DFT results

With DFT-HSE06, we obtain for an Ag substitutional on Ga (Ag_Ga) in GaN (charge 0, spin 1, about Cs symmetry, nucleus: Ga with 4 N at 1.94 to 1.95 Å, 1.94 Å from the atom with the most spin, mean of 2 alike, the higher in axial coupling's size of 2 such) a nuclear quadrupole coupling constant (NQCC) of gallium-69 of 7.84 MHz, an asymmetry parameter η of 0.14, a spin density integrated over the atom's Voronoi cell of -0.001 electrons, a PAW-sphere s spin population of the atom of -0.003 electrons, a p-orbital spin population in the atom's PAW sphere of -0.004 electrons and an atomic d spin population ρ_d (PAW sphere) of 0.006 electrons.